First-principles data

- In4P2AsSb (I-4), selenium-for-arsenic substitution, substitution level 1/5: r²SCAN lattice constant a 6.149 Å, lattice constant c 12.22 Å, mean distance from the doped site to its 4 nearest neighbours 2.782 Å, change in volume per atom 1.111 %
- Pd4Cu5 (I4/mmm), (110) surface, 11.3 Å film: HSE06 (remark: doubtful: it includes the strain energy of another functional's geometry) surface energy 1.38 J/m2
- Ti2HfC(100) slab (Cmmm), 4.6 Å slab: mBEEF work function 3.97 eV
- Ag2CoRu (P-3m1), magnesium-for-silver substitution (next to 9 Ag and 3 Ru), 25% Mg doping: MS-PBEl density of states within about 0.4 eV of the Fermi level 0.730 states/eV per atom, spin polarisation near the Fermi level -20.82 %, net spin moment of the cell 5.625 μB, largest spin moment on one atom 2.002 μB
- NiCuO2 (C2/m): r2SCAN+rVV10 (remark: doubtful) volume 9.4 Å³/atom
- Cr2V3 (I4/mmm), iron-for-chromium substitution, substitution level 1/10: MACE-MPA-0 (machine-learned potential) substitution energy -0.25 eV
- ZrHfCSi, (110) surface slab, ~12 Å thick, indexed on the ordered crystal's axes, outermost Si replaced by Ge: PBEsol density of states within about 0.2 eV of the Fermi level 0.225 states/eV per atom
- WNb2HfC4 (Cm): r2SCAN+SOC density of states within about 0.4 eV of the Fermi level 0.325 states/eV per atom
- In2Al4P3As3 (Cm): LDA calculated band gap 1.17 eV
- WReNb2Se8 (Cm): HSE06+D3(BJ) (remark: doubtful: it includes the strain energy of another functional's geometry) energy of mixing from NbReSe4 and NbWSe4 in the Pm structure -4.690 meV/atom
- Nb3Si5C8 (P3m1): HSE06 formation energy 0.04 eV/atom
- GaCo8(001) slab (I4/mmm), 3.5 Å slab: r²SCAN calculated band gap 0.00 eV
- Mg14ZnGa (P-6m2), neutral Zn interstitial, 48-atom cell: HSE06 density of states within about 0.4 eV of the Fermi level 0.336 states/eV per atom
- NiLi2O2, (0001) surface slab, approx. thickness 10 Å, Ag instead of the outermost Li: r²SCAN net magnetic moment 0.37 μB/atom
- TiHf3O8 (P-43m), neutral native hafnium interstitial, relative to the pure elements, supercell of 24 atoms: PBEsol (remark: doubtful: two programs disagree under PBEsol) formation energy 2.98 eV
- NbW5Mo4 (P4/mmm), (110) surface, 6.7 Å film: r2SCAN+SOC (remark: doubtful: it includes the strain energy of another functional's geometry) surface energy 3.32 J/m2
- Cd3BeMg2Te6 (P3m1), antimony-for-tellurium substitution (site 3 of 6), 16.7% Sb doping: WC calculated gap between filled and empty levels 0.000 eV
- Pd8SbTe2, (100) surface slab, ~7 Å thick, indexed on the ordered crystal's axes, outermost Te replaced by Se: PBEsol work function 4.71 eV
- Sr2Mg2SiSn (P21/m): PBEsol calculated band gap 0.00 eV
- BiLi9Sb2 (Immm): LAK (remark: doubtful: it includes the strain energy of another functional's geometry) formation energy -0.55 eV/atom
- Ga3Sr3N5 (P-1), neutral strontium vacancy (site 3 of 3), 44-atom simulation cell: r²SCAN net spin moment of the cell 2 μB, largest spin moment on one atom 0.619 μB
- GaZnIr2 (P4/mmm): vdW-DF3-opt2 density of states within about 0.4 eV of the Fermi level 0.289 states/eV per atom
- LiB6C (Amm2): HSE06 calculated widest gap near the Fermi level 2.083 eV, calculated gap between filled and empty levels 2.083 eV
- Co2Si3Ge (Pn-3m): SOGGA11 bulk modulus 134 GPa
- Ta3S2 (I4/mmm), neutral carbon interstitial, 25-atom simulation cell: SOGGA density of states within about 0.4 eV of the Fermi level 0.475 states/eV per atom
- Nb2TaSc3C6(010) slab (C2/m), 9.5 Å slab: r2SCAN+SOC density of states within about 0.2 eV of the Fermi level 0.182 states/eV per atom
- orthorhombic NiGe (Pnma), (010) surface, 6.9 Å film: LDA work function 4.83 eV
- HfZr2Ti3N6 (P2/m), neutral C interstitial, 24-atom cell, from the pure elements: N12 (remark: doubtful: it includes the strain energy of another functional's geometry) formation energy 3.25 eV
- MoW3N4(110) slab (Pmn21), 8.1 Å slab: HISS calculated band gap 0.00 eV
- alpha-dicobalt silicide: r²SCAN (remark: doubtful) formation energy -0.34 eV/atom; vs observed: formation enthalpy = -0.399 eV/atom (298 K, listed as formation energy)
- CrNaSe2 (R3m): rMS-RPBEl mean electron effective mass 0.42 m_e
- RuY8 (P-62m), neutral yttrium vacancy (13-fold site), in the yttrium-rich limit, using a cell of 27 atoms: r2SCAN+D3(BJ)-ATM+SOC (remark: doubtful: it includes the strain energy of another functional's geometry) formation energy 2.02 eV